DFT results

Q: What does r²SCAN give for rock-salt PbSe (#225) (using r2SCAN+D4 cell and atomic positions)?
A: The clamped-ion dielectric permittivity ε(∞) is 17.4.
As measured, it has an electronic permittivity of 22.9 (298 K).